wurtzite GaN in P63mc, Be on Ga's site next to Fe on Ga's site, charge -1, spin 5/2, about C1 symmetry, nucleus: Ga with 4 N at 1.93 to 1.96 Å, 3.22 Å from the atom with the most spin by HSE (remark: the isotropic part lacks core polarization) → ⁶⁹Ga principal hyperfine coupling constant (smallest in magnitude) 5.69 MHz, gallium-69 hyperfine parameter along the principal axis of second-strongest coupling 6.48 MHz, principal value of A(⁶⁹Ga) with the greatest magnitude 8.85 MHz
3C-gallium monophosphide, Cr_Ga center, charge 0, spin 3/2, about C3v symmetry, nucleus: Ga with 4 P at 2.35 to 2.36 Å, 3.96 Å from the atom with the most spin, mean of 3 alike by HSE (remark: the isotropic part lacks core polarization) → ⁶⁹Ga principal hyperfine coupling constant (smallest in magnitude) 36.1 MHz, gallium-69 hyperfine parameter along the principal axis of second-strongest coupling 36.3 MHz, principal value of A(⁶⁹Ga) with the greatest magnitude 42.3 MHz
wurtzite zinc monoxide in P63mc, Cu_Zn-Ga_Zn associate, charge +1, spin 1/2, about C1 symmetry, nucleus: Ga with 4 O at 1.84 to 1.87 Å, part of the defect, 3.37 Å from the atom with the most spin by HSE (remark: rough, as it's sensitive to the k-mesh; the isotropic part lacks core polarization) → ⁶⁹Ga principal hyperfine coupling constant (smallest in magnitude) -0.04 MHz, gallium-69 hyperfine parameter along the principal axis of second-strongest coupling -1.25 MHz, principal value of A(⁶⁹Ga) with the greatest magnitude -1.44 MHz